Computed values

Q: What does harmonic transition-state theory on r2SCAN+rVV10//rev-vdW-DF2 give for N2H4* → 2 NH2* on CH2CHCH2-precovered Mo(110) (2.7 CH2CHCH2/nm²) (1.12 nm² cell) (remark: the same calculation in rev-vdW-DF2 missed its lab check on clean surfaces' barriers)?
A: The log10 of the forward rate constant in s⁻¹ (200 °C) is 11.5, the log10 of the forward rate constant in s⁻¹ (300 °C) is 11.9, the log10 of the forward rate constant in s⁻¹ (400 °C) is 12.1 and the log10 of the backward rate constant in s⁻¹ (300 °C, per site at unit coverages) is -16.7.

Task: estimate the harmonic transition-state theory on optB88-vdW//rev-vdW-DF2 result for the reaction Ru(cymene)(chd)* → Ru(cymene)* + chd* on Ru(0001) (chd: 1,3-cyclohexadiene, cymene: p-cymene) (remark: the same calculation in rev-vdW-DF2 missed its lab check on barriers; the path may rise further; only an estimate, as no saddle converged).
Answer: log10 of the forward rate constant in s⁻¹ (200 °C) 2.0, log10 of the forward rate constant in s⁻¹ (300 °C) 3.9, log10 of the forward rate constant in s⁻¹ (400 °C) 5.3, log10 of the backward rate constant in s⁻¹ (300 °C, per site at unit coverages) -18.2 and log10 of the reaction probability per collision from the gas (300 °C) 0.0